First-principles data

With B3LYP-D4/C-PCM, we obtain for the first intermediate in the aqueous cleavage of the In-O bond of In(OH)2(H2O)-OSi(OH)3 (a cluster model of a silicate of In) by HF (3 further explicit waters, etchant at 1 mol/L, a path on which the metal first binds the new group; at this point: with the bond whole and a new group other than water on the metal) an In–O distance to the leaving group of 2.130 Å, a d(In–F) of the new bond of 2.067 Å and a new bond–leaving group bond angle of 170 deg.
With r²SCAN+rVV10, we obtain for a surface Cu atom (bonded to 9 Cu, and to Cl and Hf of the adsorbate; 0.1 Å above the adsorbate-free surface's top heavy atom; one of 3 alike) beside intact adsorbed HfCl4 on bare Cu(111) (coverage 1.14 per nm²) a shortest Cu–Cu bond length of 2.52 Å, a length of the longest copper–copper bond of 2.58 Å, a r(Cu_surf–Cl_ads) of 2.43 Å and a r(Cu_surf–Hf_ads) of 3.19 Å.
With harmonic transition-state theory on rev-vdW-DF2, we obtain for the elementary step *HCO → *CO + *H on the Si/Ti-terminated (131) facet of TiSi₂ (C54 structure, a < b < c) (remark: this method missed its lab check on barriers) a log10 of the forward rate coefficient in s⁻¹ at 200 °C of 7.7, a log10 of the forward rate coefficient in s⁻¹ at 300 °C of 8.7, a log10 of the forward rate coefficient in s⁻¹ at 400 °C of 9.4 and a log10 of the reverse rate constant in s⁻¹ at 300 °C, per site at unit coverages of 9.8.
Calculations on the reaction CH2N* → HCN* + H* on Co/Si-terminated CoSi(100) with r²SCAN+rVV10//rev-vdW-DF2 (remark: not checked against measurements; the slab's lower magnetic state isn't used) yield a surface reaction energy ΔE, each adsorbate in its own cell of 0.46 eV.
Calculations on BaPb3 (R-3m) (r2SCAN structure) with r2SCAN meta-GGA yield an average carrier speed at the Fermi level of 7.18 ×10⁵ m/s.
With r2SCAN meta-GGA, we obtain for a vacancy of C next to a vacancy of Si in 3C-SiC (F-43m) (in its lowest form at each charge) (remark: not checked against measurements) a relaxation volume ΔV_rel of the 0 charge state of -1.1 Å3, a slope of the defect formation energy versus biaxial strain in the (001) plane (tensile positive) for charge state 0 of 22 meV/%, a rate of change of the formation energy with uniaxial-stress tensile strain along [110], q = 0, lowest value over orientations of -20 meV/% and a highest slope of formation energy vs. tensile strain among defect orientations, uniaxial stress along [110], charge 0 of 43 meV/%.
With r2SCAN meta-GGA, we obtain for an O atom (bonded to 3 In and 1 Zn; 3.32 Å from the defect) at interstitial H (charge -1; as H on metal; nearest metals Zn at 1.6 Å, In at 2.1 Å, In at 2.9 Å, In at 3.0 Å and In at 3.1 Å) in amorphous In-Ga-Zn oxide (In:Ga:Zn = 4:2:3) (remark: such values missed their lab check; a learned potential made the glass; usually not the lowest form at this charge) a ¹⁷O C_Q of 2.21 MHz and a quadrupolar asymmetry parameter ηQ of 0.08.
With transition-state theory on optB88-vdW//r²SCAN+rVV10, we obtain for the reaction Hf(NMe2)4 → Hf(NMe2)3* + NMe2* (Hf(NMe2)4 = tetrakis(dimethylamido)hafnium) at a full inhibitor layer of ethanethiol (bound by EtSH → C2H5S* + ½ H2; 6.3 per nm²) on clean Ru(0001) surface (1.57 nm² surface unit cell, gas-phase pressure of 10 Pa) (remark: not checked against measurements; a structure isn't fully relaxed; from a constrained structure, not a true saddle; with estimated vibrations) a log10 of the first-order rate constant for reaction of the adsorbed species, in s⁻¹, at 250 °C of -36.0.
Calculations on a C atom (in C9H17HfN2O3; bonded to H, 2 C and Hf; C-C 1.42 to 1.52 Å, C-Hf 2.43 Å; one of 2 alike) of the adsorbed product of the step O-Hf(C5H5)(NMe2)2* + O3 → O-Hf(NMe2)2(C5H5O3)* (earlier: HfCp(NMe2)3 binds at O-H and loses NMe2 as HNMe2) on hydroxylated m-HfO₂(1̄11) slab with 2.3 singly coordinated and 2.3 bridge-bonded OH groups per nm² of surface (surface coverage 0.76 nm⁻²) with HSE06 ΔSCF on r²SCAN+rVV10 geometries (remark: its lab check passed, but had no case like this; the product may have lower forms) yield a BE(C 1s) relative to E_vac of the surface prior to adsorption (single-line experimental calibration) of 288.85 eV.
Calculations on monoclinic (P21/c) ZrO2 with Gd on 6.25% of the cation sites, Ge on 3.12% of the cation sites and compensating vacancies on 1.56% of the O sites (stress-free, one quasi-random Zr29Gd2GeO63 cell) with DFT (PBEsol) (remark: not checked against measurements) yield a mean electronic dielectric constant of 5.18.
Calculations on rock salt ZnO with Cd on 8.33% of the cation sites (stress-free, one quasi-random Zn44Cd4O48 cell) with DFT-LDA (remark: the same calculation in r2SCAN+rVV10 missed its lab check) yield a relative energy (wurtzite phase = 0) of 205.6 meV per formula unit.
With r²SCAN+rVV10, we obtain for polar orthorhombic Hf₀.₅Zr₀.₅O₂ (space group 29) with cation-site Ni at 6.25% and compensating O vacancies on 3.12% of the O sublattice (0 GPa, one Hf₁₅Zr₁₅Ni₂O₆₂ quasirandom supercell, spatially uniform +P to −P switching, tetragonal pathway) (remark: this method missed its lab check; the tetragonal structure is distorted; real films switch at far lower fields) an Ec (intrinsic, max. path slope, forward) of 11.4 MV/cm and an intrinsic coercive field from the maximum slope of the switching path, backward of 16.7 MV/cm.
With harmonic transition-state theory on optB88-vdW//rev-vdW-DF2, we obtain for the reaction Al(dmap)Cl* → Al(dmap)* + Cl* on Al/Ni-terminated NiAl(110) (dmap: 1-dimethylamino-2-propoxide) (remark: the same calculation in rev-vdW-DF2 missed its lab check on barriers) a log10 of the forward rate coefficient in s⁻¹ at 200 °C of 3.3, a log10 of the forward rate coefficient in s⁻¹ at 300 °C of 5.3 and a log10 of the forward rate coefficient in s⁻¹ at 400 °C of 6.6.
With PW6B95-D3(BJ)//ωB97X-D3(BJ), we obtain for the reactant complex (RC) for TiF₄ + HN(CH₃)₂ → Ti(N(CH₃)₂)F₃ + HF (protolysis, gas phase) (multiplicity = 1) (remark: not checked against measurements) an enthalpy at 298 K with respect to the infinitely separated reactants of -89.7 kJ/mol.
Calculations on the reaction Ti(CH3CH(CH3)O)4* → Ti(CH3CH(CH3)O)3(CH3C(CH3)O)* + H* on N/Ti-terminated TiN(100) with r²SCAN+rVV10//rev-vdW-DF2 (remark: this method puts whole depositions too far uphill) yield a surface reaction energy ΔE, each adsorbate in its own cell of 1.18 eV.
With HSE06-D3(BJ)//r²SCAN+rVV10, we obtain for the reaction O-H* + MoO2Cl2 → O-MoO2Cl* + HCl at a full inhibitor layer of ethanol (bound by EtOH + OH* → C2H5O* + H2O; 3.4 per nm²), less one molecule per cell, on amorphous WO3 with 4.1 OH per nm² (a model of tungsten's native oxide) (1.46 nm² cell) (remark: not checked against measurements; from a constrained structure, not a true saddle; one patch of a glass that a learned potential made) a TS energy relative to separated reactants of 0.03 eV, a reaction barrier from the adsorbed state of 0.89 eV and an ETS(inhibited) − ETS(uninhibited), each at its best site of 0.35 eV.
With a collision-limit estimate on PBE0-D3(BJ), we obtain for the gas-phase reaction CdMe → Cd + Me (remark: not checked against measurements) a log10 of an upper bound on the high-pressure rate constant in s⁻¹ at 200 °C of 9.5, a log10 of an upper bound on the high-pressure rate constant in s⁻¹ at 300 °C of 10.5 and a log10 of an upper bound on the high-pressure rate constant in s⁻¹ at 400 °C of 11.2.
Calculations on a C atom (in CO; bonded to O, and to 3 Mo of the surface) of reacted COS (split into CO (on Mo) and S (on Mo)) on clean Mo(110) surface (surface coverage 0.89 nm⁻²) with PBEsol ΔSCF on r²SCAN+rVV10 geometries (remark: its lab check passed, but had no case like this; other products may be lower) yield an EB(C 1s) (EF = 0, calibrated to one experimental line) of 284.92 eV.
Calculations on Be on B's site in Al7BN8 (Cm) (an ordered alloy) with r²SCAN with HSE06 band edges + a polaron self-interaction correction (remark: this method missed its lab check on levels) yield a zero-phonon transition energy for electron capture by the q = 0 defect of 4.02 eV, a Franck-Condon shift dFC for capture of an electron by a center of charge 0 of 1.05 eV, a mean energy of the phonons coupled to electron capture by a center of charge 0 of 69 meV, a Huang–Rhys factor S (lower bound, electron capture, q = 0) of 15.1, a configuration-coordinate crossing-point barrier for electron capture by the 0 charge state of 2.12 eV and a full width at half maximum of the emission band at 300 K for electron capture at charge 0 of 0.68 eV.
Calculations on H₂S adsorption on GaN(0001) covered by NH₂ on 0.75 and NH₃ on 0.25 of the top Ga atoms (0.95 intact molecules per nm²) with RPBE-D3//r²SCAN+rVV10 (remark: not checked against measurements; the slab has an unscreened polarization field) yield an Ead (negative values indicate attraction to the surface) of -0.27 eV.
With harmonic transition-state theory on r²SCAN+rVV10//rev-vdW-DF2, we obtain for WOI(ads) → WI(ads) + O(ads) on the W(110) surface (remark: the same calculation in rev-vdW-DF2 missed its lab check on barriers) a log10 of the forward rate coefficient in s⁻¹ at 200 °C of 4.8, a log10 of the forward rate coefficient in s⁻¹ at 300 °C of 6.1 and a log10 of the forward rate coefficient in s⁻¹ at 400 °C of 7.0.
Calculations on a C atom (in C4H10AlO; bonded to 3 H and Al) of the adsorbed product of the step O-H* + AlMe2(OiPr) → O-AlMe(OiPr)* + CH4 on SiO₂(101) (α-cristobalite, single SiOH: 4.9 nm⁻²) (surface coverage 0.61 nm⁻²) with r²SCAN on r²SCAN+rVV10 geometries (remark: the product may have lower forms) yield a Q_Bader of C (ground state) of -0.74 e, a Bader charge on core-ionised C, counting the hole's positive charge of -1.36 e and a number of electrons gained by the adsorbate on core-hole formation from Bader analysis, which overestimates the charge transfer of 0.09.
Calculations on an isolated neutral P–Ag atom pair (lowest state identified, atoms colliding head-on, vs. initial relative kinetic energy) with scalar-relativistic Hartree-Fock (remark: not checked against measurements) yield a closest-approach distance at 1000 eV of 0.546 Å and a closest-approach distance at 3000 eV of 0.3725 Å.
Calculations on the reaction N-H* + PH2(tBu) → N-PH2* + isobutane (PH2(tBu) = (tert-butyl)phosphine) on amorphous Si₃N₄ film surface with NH₂ and NH site densities of 4.3 and 4.3 nm⁻², respectively (1.16 nm² surface unit cell, gas-phase pressure of 10 Pa) with transition-state theory on ωB97M-V//r²SCAN+rVV10 (remark: r2SCAN+rVV10 missed its lab check on sticking probabilities; its edge-sharing tetrahedra may be unusually reactive; one patch of a glass that a learned potential made; the slab has a lower form; with estimated vibrations) yield a log10 of the site-normalized net reaction rate in s⁻¹ at 150 °C, with competing channels neglected of -30.4, a log10 of the site-normalized net reaction rate in s⁻¹ at 250 °C, with competing channels neglected of -24.7, a log10 of the site-normalized net reaction rate in s⁻¹ at 350 °C, with competing channels neglected of -20.8 and a log10 of the site-normalized net reaction rate in s⁻¹ at 450 °C, with competing channels neglected of -18.0.